Relaxed structures from a DFT study of the step Al-O-H* + HfCl4 → Al-O-HfCl3* + HCl (earlier: AlMe3 monomer binds at O-H and loses Me as CH4, then H2O replaces the grafted group's Me with OH, releasing CH4 (twice)) on α-cristobalite SiO2(101) with 4.9 single silanols per nm²

They can include metastable forms, forms that only their symmetry keeps from distorting, and reference structures, such as a clean host or a free molecule. Many lattices were held, and may come from another functional. Learned potentials proposed many of the starting structures, and made any amorphous part.

A slab (1 Al, 17 H, 66 O and 32 Si atoms), relaxed in r2SCAN+rVV10 with the first 40 atoms held:
116
Lattice="12.8567 0 0 -2.0524 12.6918 0 0 0 21" pbc="T T F"
H 7.08 2.814 4.75
H 3.353 5.987 4.75
H -0.375 9.16 4.75
H 8.755 12.333 4.75
H 1.73 0.184 5.224
H 10.859 3.357 5.224
H 7.132 6.53 5.224
H 3.405 9.703 5.224
O 5.86 1.102 6.082
Si 6.589 2.542 6.105
O 2.133 4.275 6.082
Si 2.862 5.715 6.105
O 11.262 7.448 6.082
Si -0.866 8.888 6.105
O 7.535 10.621 6.082
Si 8.264 12.061 6.105
O 9.266 0.518 6.524
O 5.539 3.691 6.524
O 1.812 6.864 6.524
O 10.942 10.037 6.524
Si 2.254 0.294 6.593
O 0 2.816 6.648
Si 11.383 3.467 6.593
O 9.129 5.989 6.648
Si 7.656 6.64 6.593
O 5.402 9.162 6.648
Si 3.929 9.813 6.593
O 1.675 12.335 6.648
O 2.383 1.84 7.04
O 11.512 5.013 7.04
O 7.785 8.186 7.04
O 4.058 11.358 7.04
Si 5.232 0.017 7.095
Si 1.505 3.19 7.095
Si 10.634 6.363 7.095
Si 6.907 9.536 7.095
O 7.806 2.577 7.164
O 4.078 5.75 7.164
O 0.351 8.923 7.164
O 9.48 12.096 7.164
Si 9.107 1.72 7.606
O 10.409 2.674 7.618
Si 5.377 4.896 7.612
O 6.684 5.846 7.615
Si 1.645 8.062 7.596
O 2.954 9.013 7.619
Si 10.783 11.238 7.603
O -0.775 12.197 7.615
O 5.238 0.674 8.569
O 1.541 3.828 8.575
O 10.648 7.003 8.575
O 6.956 10.153 8.585
O 8.925 1.15 9.114
O 5.182 4.38 9.133
O 1.393 7.445 9.065
O 10.602 10.656 9.097
Si 4.55 0.409 10.003
O 0.069 2.164 9.974
Si 0.867 3.575 10.014
O 9.213 5.328 9.998
Si 9.99 6.753 10.023
O 5.513 8.465 9.998
Si 6.311 9.872 10.031
O 1.743 11.673 9.951
O -0.155 4.782 10.34
O 5.274 11.084 10.343
O 3.561 1.614 10.393
O 8.97 7.955 10.371
Si 9.409 1.359 10.649
Si 1.9 7.658 10.583
Si 11.097 10.871 10.627
Si 5.637 4.562 10.682
O 3.369 7.009 10.758
O 10.879 0.762 10.914
O 7.117 3.957 10.899
O 2.068 9.221 10.922
O -0.295 10.245 10.868
O -1.644 12.441 10.987
O 5.757 0.412 11.101
Si 12.439 1.125 11.127
O 9.472 2.916 11.057
Si 8.665 4.315 11.146
O 11.157 6.765 11.141
Si 4.868 7.482 11.117
Si 1.262 10.617 11.106
O 2.009 3.582 11.157
O 5.727 6.113 11.155
O 7.442 9.903 11.181
Si 5.031 12.263 11.4
Si -0.387 5.894 11.497
Si 8.8 9.075 11.541
O 8.358 0.528 11.586
Si 3.331 2.733 11.558
O 4.605 3.734 11.607
O 0.883 6.896 11.586
O 10.031 10.118 11.577
O 4.954 8.357 12.495
O 1.62 11.243 12.522
O -0.166 1.805 12.586
O 8.866 5.01 12.605
O 4.613 11.49 12.843
H 0.744 1.75 12.921
H 9.777 5.063 12.929
O -0.726 5.163 12.912
O 2.988 2.066 12.982
H -0.381 4.271 13.041
H 8.418 7.466 13.039
O 8.689 8.389 12.997
H 5.04 10.628 13.006
H 4.309 8.261 13.205
H 3.622 1.466 13.451
Al 2.878 11.473 13.667
O 4.687 0.382 14.269
O 3.319 10.106 14.614
H 5.214 0.772 14.965
H 2.747 9.712 15.27

A slab (1 Al, 17 H, 66 O and 32 Si atoms), relaxed in rev-vdW-DF2 with the first 40 atoms held:
116
Lattice="12.8567 0 0 -2.0524 12.6918 0 0 0 21" pbc="T T F"
H 7.08 2.814 4.75
H 3.353 5.987 4.75
H -0.375 9.16 4.75
H 8.755 12.333 4.75
H 1.73 0.184 5.224
H 10.859 3.357 5.224
H 7.132 6.53 5.224
H 3.405 9.703 5.224
O 5.86 1.102 6.082
Si 6.589 2.542 6.105
O 2.133 4.275 6.082
Si 2.862 5.715 6.105
O 11.262 7.448 6.082
Si -0.866 8.888 6.105
O 7.535 10.621 6.082
Si 8.264 12.061 6.105
O 9.266 0.518 6.524
O 5.539 3.691 6.524
O 1.812 6.864 6.524
O 10.942 10.037 6.524
Si 2.254 0.294 6.593
O 0 2.816 6.648
Si 11.383 3.467 6.593
O 9.129 5.989 6.648
Si 7.656 6.64 6.593
O 5.402 9.162 6.648
Si 3.929 9.813 6.593
O 1.675 12.335 6.648
O 2.383 1.84 7.04
O 11.512 5.013 7.04
O 7.785 8.186 7.04
O 4.058 11.358 7.04
Si 5.232 0.017 7.095
Si 1.505 3.19 7.095
Si 10.634 6.363 7.095
Si 6.907 9.536 7.095
O 7.806 2.577 7.164
O 4.078 5.75 7.164
O 0.351 8.923 7.164
O 9.48 12.096 7.164
Si 9.108 1.715 7.628
O 10.418 2.676 7.649
Si 5.378 4.891 7.634
O 6.693 5.848 7.647
Si 1.645 8.057 7.618
Si 10.783 11.233 7.625
O -0.765 12.197 7.646
O 2.963 9.014 7.65
O 5.238 0.678 8.585
O 1.543 3.838 8.586
O 10.65 7.015 8.585
O 6.963 10.161 8.598
O 8.916 1.134 9.145
O 1.379 7.428 9.094
O 10.579 10.64 9.125
O 5.172 4.364 9.164
Si 4.539 0.408 10.027
O 0.072 2.143 9.992
Si 0.857 3.575 10.031
O 9.216 5.312 10.014
Si 9.981 6.758 10.039
O 5.51 8.452 10.017
Si 6.304 9.877 10.048
O 1.741 11.654 9.979
O -0.193 4.778 10.349
O 5.241 11.087 10.346
O 3.527 1.614 10.411
O 8.936 7.956 10.386
Si 1.907 7.631 10.621
Si 9.421 1.333 10.689
Si 5.648 4.538 10.721
Si 11.101 10.843 10.662
O 3.38 6.952 10.785
O 10.893 0.705 10.947
O 7.131 3.906 10.931
O -0.292 10.175 10.88
O 2.109 9.2 10.971
O -1.595 12.419 11.034
O 5.743 0.434 11.148
O 9.519 2.899 11.105
Si 1.263 10.591 11.147
Si 12.459 1.102 11.168
O 1.997 3.613 11.193
Si 8.683 4.296 11.185
O 5.767 6.098 11.207
O 11.147 6.795 11.177
Si 4.878 7.463 11.154
O 7.424 9.927 11.226
Si 5.014 12.253 11.439
Si -0.409 5.884 11.533
O 8.359 0.511 11.644
Si 3.312 2.73 11.599
O 0.887 6.87 11.644
Si 8.778 9.065 11.586
O 10.028 10.106 11.636
O 4.611 3.718 11.668
O 4.947 8.36 12.537
O -0.153 1.8 12.635
O 1.583 11.226 12.58
O 8.883 5.009 12.652
O -0.783 5.132 12.946
O 4.589 11.443 12.878
H 0.77 1.748 12.97
O 2.941 2.055 13.028
H 9.805 5.032 12.983
O 8.642 8.357 13.044
H 4.988 10.545 12.988
H -0.432 4.23 13.072
H 8.456 7.401 13.065
H 4.348 8.182 13.285
H 3.59 1.458 13.51
Al 2.849 11.458 13.738
O 4.668 0.396 14.313
O 3.279 10.099 14.722
H 5.184 0.779 15.035
H 2.674 9.709 15.367

A slab (1 Al, 17 H, 66 O and 32 Si atoms), relaxed in PBEsol with the first 40 atoms held:
116
Lattice="12.8567 0 0 -2.0524 12.6918 0 0 0 21" pbc="T T F"
H 7.08 2.814 4.75
H 3.353 5.987 4.75
H -0.375 9.16 4.75
H 8.755 12.333 4.75
H 1.73 0.184 5.224
H 10.859 3.357 5.224
H 7.132 6.53 5.224
H 3.405 9.703 5.224
O 5.86 1.102 6.082
Si 6.589 2.542 6.105
O 2.133 4.275 6.082
Si 2.862 5.715 6.105
O 11.262 7.448 6.082
Si -0.866 8.888 6.105
O 7.535 10.621 6.082
Si 8.264 12.061 6.105
O 9.266 0.518 6.524
O 5.539 3.691 6.524
O 1.812 6.864 6.524
O 10.942 10.037 6.524
Si 2.254 0.294 6.593
O 0 2.816 6.648
Si 11.383 3.467 6.593
O 9.129 5.989 6.648
Si 7.656 6.64 6.593
O 5.402 9.162 6.648
Si 3.929 9.813 6.593
O 1.675 12.335 6.648
O 2.383 1.84 7.04
O 11.512 5.013 7.04
O 7.785 8.186 7.04
O 4.058 11.358 7.04
Si 5.232 0.017 7.095
Si 1.505 3.19 7.095
Si 10.634 6.363 7.095
Si 6.907 9.536 7.095
O 7.806 2.577 7.164
O 4.078 5.75 7.164
O 0.351 8.923 7.164
O 9.48 12.096 7.164
Si 9.11 1.718 7.624
O 10.416 2.676 7.638
Si 5.381 4.896 7.632
O 6.692 5.848 7.634
Si 1.646 8.059 7.612
O 2.96 9.013 7.639
Si 10.784 11.236 7.619
O -0.767 12.196 7.634
O 5.234 0.664 8.586
O 1.544 3.822 8.588
O 10.655 7.006 8.583
O 6.965 10.142 8.6
O 8.93 1.16 9.15
O 1.382 7.442 9.09
O 10.584 10.671 9.127
O 5.193 4.415 9.178
Si 4.539 0.411 10.029
O 0.058 2.149 9.994
Si 0.858 3.567 10.031
O 9.192 5.323 9.999
Si 9.975 6.753 10.028
O 5.473 8.475 10.026
Si 6.304 9.873 10.049
O 1.714 11.676 9.994
O -0.181 4.779 10.336
O 5.268 11.103 10.334
O 3.555 1.636 10.407
O 8.947 7.962 10.36
Si 1.868 7.656 10.625
Si 9.393 1.371 10.703
Si 5.62 4.603 10.747
Si 11.067 10.873 10.673
O 3.341 7.001 10.822
O -0.326 10.23 10.916
O 10.867 0.78 11.005
O 7.103 4.005 11.008
O 2.046 9.222 10.973
O 5.743 0.424 11.141
O 9.451 2.931 11.126
O -1.659 12.441 11.068
Si 12.438 1.143 11.193
O 1.989 3.597 11.194
Si 8.667 4.351 11.205
O 11.132 6.777 11.168
Si 4.831 7.522 11.18
O 7.414 9.897 11.229
Si 1.231 10.623 11.162
O 5.703 6.153 11.258
Si 5.015 12.251 11.432
Si -0.421 5.873 11.517
O 8.34 0.528 11.642
Si 3.316 2.737 11.597
O 0.852 6.881 11.635
Si 8.774 9.046 11.573
O 10 10.11 11.625
O 4.585 3.757 11.665
O 4.889 8.464 12.534
O -0.127 1.863 12.638
O 8.952 5.086 12.644
O 1.576 11.242 12.592
O 4.588 11.417 12.849
H 0.811 1.815 12.937
O -0.805 5.108 12.917
H 9.897 5.083 12.92
H 4.914 10.476 12.885
O 2.962 2.054 13.021
H -0.476 4.19 13.01
H 8.591 7.331 13.002
O 8.64 8.307 13.01
H 4.303 8.292 13.296
H 3.621 1.444 13.493
Al 2.866 11.485 13.711
O 4.685 0.433 14.25
O 3.283 10.145 14.718
H 5.205 0.833 14.96
H 2.65 9.76 15.339

A slab (1 Al, 3 Cl, 16 H, 1 Hf, 66 O and 32 Si atoms), relaxed in r2SCAN+rVV10 with the first 40 atoms held:
119
Lattice="12.8567 0 0 -2.0524 12.6918 0 0 0 22" pbc="T T F"
H 7.08 2.814 4.75
H 3.353 5.987 4.75
H -0.375 9.16 4.75
H 8.755 12.333 4.75
H 1.73 0.184 5.224
H 10.859 3.357 5.224
H 7.132 6.53 5.224
H 3.405 9.703 5.224
O 5.86 1.102 6.082
Si 6.589 2.542 6.105
O 2.133 4.275 6.082
Si 2.862 5.715 6.105
O 11.262 7.448 6.082
Si -0.866 8.888 6.105
O 7.535 10.621 6.082
Si 8.264 12.061 6.105
O 9.266 0.518 6.524
O 5.539 3.691 6.524
O 1.812 6.864 6.524
O 10.942 10.037 6.524
Si 2.254 0.294 6.593
O 0 2.816 6.648
Si 11.383 3.467 6.593
O 9.129 5.989 6.648
Si 7.656 6.64 6.593
O 5.402 9.162 6.648
Si 3.929 9.813 6.593
O 1.675 12.335 6.648
O 2.383 1.84 7.04
O 11.512 5.013 7.04
O 7.785 8.186 7.04
O 4.058 11.358 7.04
Si 5.232 0.017 7.095
Si 1.505 3.19 7.095
Si 10.634 6.363 7.095
Si 6.907 9.536 7.095
O 7.806 2.577 7.164
O 4.078 5.75 7.164
O 0.351 8.923 7.164
O 9.48 12.096 7.164
Si 9.108 1.719 7.602
O 10.407 2.677 7.616
Si 5.376 4.89 7.603
O 6.677 5.851 7.618
Si 1.653 8.064 7.598
O 2.956 9.022 7.616
Si 10.783 11.238 7.602
O -0.775 12.197 7.614
O 5.243 0.712 8.55
O 1.527 3.839 8.572
O 10.64 6.999 8.578
O 6.89 10.168 8.585
O 8.944 1.12 9.099
O 5.169 4.315 9.099
O 1.488 7.456 9.084
O 10.607 10.646 9.094
O 1.766 11.704 9.903
Si 4.545 0.453 9.979
O 0.063 2.213 10.008
Si 0.866 3.62 10.027
O 9.17 5.387 10.044
Si 9.983 6.785 10.035
O 5.53 8.529 10.143
Si 6.299 9.957 10.062
O 3.527 1.632 10.372
O -0.134 4.843 10.358
O 8.99 8.023 10.355
O 5.258 11.143 10.434
Si 9.455 1.377 10.619
Si 5.672 4.472 10.631
Si 1.951 7.709 10.614
Si -1.717 10.89 10.609
O 7.144 3.851 10.818
O -0.253 10.262 10.84
O 10.906 0.744 10.904
O 9.559 2.946 10.945
O 3.421 7.075 10.894
O 2.13 9.279 10.914
O -1.6 12.463 10.93
O 5.799 6.044 11.028
O 5.748 0.495 11.077
Si 12.462 1.131 11.133
Si 8.669 4.286 11.131
Si 4.961 7.4 11.146
O 7.492 10.025 11.144
Si 1.298 10.663 11.073
O 2.028 3.633 11.151
O 11.147 6.8 11.151
Si 5.026 12.381 11.441
Si -0.375 5.962 11.511
Si 8.821 9.151 11.502
O 8.377 0.616 11.583
Si 3.324 2.745 11.551
O 4.634 3.704 11.595
O 0.881 6.98 11.567
O 10.088 10.144 11.591
O 1.653 11.332 12.469
O -0.146 1.739 12.615
O 8.768 4.856 12.637
O 5.245 8.026 12.696
H 6.178 8.315 12.785
H 0.77 1.723 12.936
O -0.703 5.283 12.944
O 8.536 8.359 12.888
O 4.601 11.771 12.944
O 2.956 2.08 12.967
H 9.635 5.09 12.988
H -0.148 4.567 13.264
H 3.559 1.49 13.483
H 5.288 11.263 13.457
H 8.417 8.874 13.694
Al 2.837 11.56 13.682
Cl 2.873 6.771 14.14
O 4.52 0.382 14.407
O 3.207 10.103 14.542
Cl 6.388 9.957 14.587
Hf 4.28 8.579 14.687
H 4.952 0.753 15.176
Cl 4.604 8.105 16.941

A slab (1 Al, 3 Cl, 16 H, 1 Hf, 66 O and 32 Si atoms), relaxed in rev-vdW-DF2 with the first 40 atoms held:
119
Lattice="12.8567 0 0 -2.0524 12.6918 0 0 0 22" pbc="T T F"
H 7.08 2.814 4.75
H 3.353 5.987 4.75
H -0.375 9.16 4.75
H 8.755 12.333 4.75
H 1.73 0.184 5.224
H 10.859 3.357 5.224
H 7.132 6.53 5.224
H 3.405 9.703 5.224
O 5.86 1.102 6.082
Si 6.589 2.542 6.105
O 2.133 4.275 6.082
Si 2.862 5.715 6.105
O 11.262 7.448 6.082
Si -0.866 8.888 6.105
O 7.535 10.621 6.082
Si 8.264 12.061 6.105
O 9.266 0.518 6.524
O 5.539 3.691 6.524
O 1.812 6.864 6.524
O 10.942 10.037 6.524
Si 2.254 0.294 6.593
O 0 2.816 6.648
Si 11.383 3.467 6.593
O 9.129 5.989 6.648
Si 7.656 6.64 6.593
O 5.402 9.162 6.648
Si 3.929 9.813 6.593
O 1.675 12.335 6.648
O 2.383 1.84 7.04
O 11.512 5.013 7.04
O 7.785 8.186 7.04
O 4.058 11.358 7.04
Si 5.232 0.017 7.095
Si 1.505 3.19 7.095
Si 10.634 6.363 7.095
Si 6.907 9.536 7.095
O 7.806 2.577 7.164
O 4.078 5.75 7.164
O 0.351 8.923 7.164
O 9.48 12.096 7.164
Si 9.11 1.714 7.624
O 10.416 2.679 7.648
Si 5.377 4.885 7.625
O 6.686 5.852 7.649
Si 1.655 8.059 7.622
O 2.965 9.024 7.648
Si 10.783 11.232 7.625
O -0.765 12.196 7.647
O 5.243 0.72 8.564
O 1.528 3.849 8.583
O 10.636 7.015 8.588
O 6.883 10.188 8.589
O 8.938 1.1 9.128
O 5.161 4.292 9.126
O 1.492 7.437 9.117
O 10.584 10.63 9.125
O 1.771 11.686 9.926
Si 4.536 0.456 10.001
O 0.08 2.187 10.033
Si 0.863 3.62 10.047
O 9.181 5.367 10.062
Si 9.975 6.79 10.054
Si 6.287 9.976 10.077
O 5.544 8.522 10.172
O 3.493 1.632 10.393
O -0.169 4.836 10.374
O 8.945 8.016 10.378
O 5.214 11.151 10.447
Si -1.709 10.853 10.647
Si 9.475 1.35 10.655
Si 5.693 4.444 10.663
Si 1.975 7.683 10.658
O 7.168 3.793 10.841
O -0.241 10.189 10.843
O 10.927 0.686 10.934
O 3.451 7.031 10.945
O 9.617 2.928 10.988
O 2.18 9.261 10.967
O -1.552 12.432 10.988
O 5.734 0.527 11.123
O 5.861 6.026 11.057
Si 1.307 10.637 11.107
Si 12.487 1.103 11.178
O 2.026 3.668 11.188
Si 8.695 4.261 11.169
O 11.146 6.84 11.181
Si 5 7.381 11.195
O 7.498 10.094 11.152
Si -0.39 5.958 11.546
Si 8.789 9.156 11.531
Si 5.011 12.386 11.484
O 8.386 0.605 11.639
Si 3.313 2.747 11.594
O 0.898 6.955 11.627
O 4.65 3.69 11.653
O 10.101 10.106 11.657
O 1.618 11.324 12.518
O -0.133 1.73 12.669
O 8.784 4.841 12.686
O 5.319 7.993 12.759
H 6.291 8.192 12.851
O 8.412 8.364 12.92
H 0.795 1.716 12.992
O 2.919 2.078 13.018
H 9.669 5.045 13.044
O -0.759 5.266 12.982
O 4.585 11.765 12.996
H -0.229 4.509 13.286
H 3.527 1.482 13.546
H 5.288 11.262 13.519
H 8.309 8.906 13.727
Al 2.807 11.539 13.746
Cl 2.932 6.718 14.209
O 4.476 0.372 14.478
O 3.192 10.065 14.597
Hf 4.309 8.561 14.749
Cl 6.385 10.008 14.681
H 4.909 0.738 15.261
Cl 4.625 8.101 17.014

A slab (1 Al, 3 Cl, 16 H, 1 Hf, 66 O and 32 Si atoms), relaxed in PBEsol with the first 40 atoms held:
119
Lattice="12.8567 0 0 -2.0524 12.6918 0 0 0 22" pbc="T T F"
H 7.08 2.814 4.75
H 3.353 5.987 4.75
H -0.375 9.16 4.75
H 8.755 12.333 4.75
H 1.73 0.184 5.224
H 10.859 3.357 5.224
H 7.132 6.53 5.224
H 3.405 9.703 5.224
O 5.86 1.102 6.082
Si 6.589 2.542 6.105
O 2.133 4.275 6.082
Si 2.862 5.715 6.105
O 11.262 7.448 6.082
Si -0.866 8.888 6.105
O 7.535 10.621 6.082
Si 8.264 12.061 6.105
O 9.266 0.518 6.524
O 5.539 3.691 6.524
O 1.812 6.864 6.524
O 10.942 10.037 6.524
Si 2.254 0.294 6.593
O 0 2.816 6.648
Si 11.383 3.467 6.593
O 9.129 5.989 6.648
Si 7.656 6.64 6.593
O 5.402 9.162 6.648
Si 3.929 9.813 6.593
O 1.675 12.335 6.648
O 2.383 1.84 7.04
O 11.512 5.013 7.04
O 7.785 8.186 7.04
O 4.058 11.358 7.04
Si 5.232 0.017 7.095
Si 1.505 3.19 7.095
Si 10.634 6.363 7.095
Si 6.907 9.536 7.095
O 7.806 2.577 7.164
O 4.078 5.75 7.164
O 0.351 8.923 7.164
O 9.48 12.096 7.164
Si 9.112 1.717 7.617
O 10.413 2.682 7.636
Si 5.38 4.889 7.62
O 6.684 5.855 7.637
Si 1.657 8.061 7.618
O 2.962 9.025 7.637
Si 10.785 11.235 7.622
O -0.767 12.196 7.635
O 5.241 0.704 8.566
O 1.536 3.843 8.579
O 10.623 7.01 8.587
O 6.862 10.178 8.586
O 8.963 1.115 9.124
O 5.188 4.319 9.131
O 1.508 7.451 9.118
O 10.598 10.661 9.132
Si 4.538 0.463 10.005
O 0.069 2.196 10.016
Si 0.864 3.617 10.035
O 1.757 11.707 9.956
O 9.144 5.406 10.072
Si 9.97 6.804 10.058
Si 6.285 10 10.081
O 5.534 8.56 10.223
O -0.162 4.837 10.344
O 3.51 1.653 10.379
O 8.964 8.039 10.396
O 5.228 11.183 10.451
Si 9.466 1.395 10.654
Si 5.675 4.485 10.679
Si 1.952 7.702 10.667
Si -1.728 10.891 10.663
O 7.147 3.856 10.914
O -0.261 10.25 10.893
O 10.914 0.76 10.991
O 9.584 2.972 10.964
O 3.432 7.087 10.994
O 2.125 9.277 10.974
O -1.596 12.464 11.017
O 5.733 0.541 11.122
O 5.819 6.062 11.077
O 7.516 10.141 11.12
Si 1.291 10.666 11.138
Si 12.48 1.153 11.194
O 2.017 3.662 11.177
Si 8.684 4.307 11.19
O 11.15 6.832 11.169
Si 4.98 7.423 11.238
Si -0.394 5.94 11.524
Si 8.778 9.187 11.529
Si 5.017 12.416 11.481
O 8.376 0.652 11.628
Si 3.309 2.754 11.582
O 4.624 3.719 11.645
O 0.882 6.945 11.618
O 10.091 10.128 11.664
O 1.641 11.326 12.548
O -0.082 1.818 12.656
O 8.853 4.869 12.702
O 5.328 8.017 12.799
H 0.865 1.799 12.938
O -0.766 5.212 12.939
H 6.31 8.208 12.864
O 8.343 8.432 12.919
O 2.916 2.076 12.996
H 9.766 5.054 13.003
O 4.604 11.817 12.998
H -0.352 4.349 13.124
H 3.532 1.474 13.531
H 5.308 11.3 13.525
H 8.146 9.025 13.679
Al 2.841 11.608 13.742
Cl 2.874 6.904 14.26
O 4.47 0.456 14.414
Cl 6.416 10.103 14.627
Hf 4.342 8.66 14.75
O 3.26 10.186 14.655
H 4.91 0.865 15.172
Cl 4.754 8.168 16.978
